Computed values

Formula & System & Functional & Remark & Segregation energy at the most stable site, relative to a substitutional site in bulk MoSi$_2$ (negative = favorable segregation) [eV] \\
\hline
Mo replacing Si at the (112)[1$\bar{1}$0] STGB in C11b MoSi$_2$ & a single antisite in a boundary cell of area 0.82 nm² & DFT-r2SCAN & not checked against measurements; the antisite atom relaxes over 1 Å off that site & -2.63 \\